According to DFT-r2SCAN, dicesium trisulfide (Cs2S3) (Cmc2_1, orthorhombic) ([010], [001] shear strain component = +5.4%) has an average distance from each atom to its closest neighbor of 2.631 Å, a minimum first-shell coordination distance d_min of S of 2.081 Å and a distance from sulfur to the furthest atom in its first coordination sphere of 2.082 Å.